Simulation summary

PBEsol on HSE06 geometries predicts that Al on Si's site next to In on Si's site in diamond cubic Si in Fd-3m (charge -1, spin 1/2, about C3v symmetry, nucleus: Si with 4 Si at 2.35 to 2.36 Å, 5.81 Å from the atom with the most spin, mean of 3 alike) (remark: the isotropic part lacks core polarization) has an isotropic ²⁹Si hyperfine coupling a of -8.80 MHz and an axial ²⁹Si hyperfine coupling b (A∥ = a + 2b) of -1.66 MHz. r2SCAN on HSE06 geometries predicts that a vacancy–vacancy defect pair (VSi–VC) in 4H-SiC (4H polytype, charge -1, spin 1/2, on the quasi-cubic site of C and the quasi-cubic site of Si, about Cs symmetry, nucleus: Si with 4 C at 1.80 to 1.92 Å, 4.84 Å from the atom with the most spin, mean of 2 alike) (remark: the isotropic part lacks core polarization) has an isotropic ²⁹Si hyperfine coupling a of 3.75 MHz and an axial ²⁹Si hyperfine coupling b (A∥ = a + 2b) of -0.68 MHz.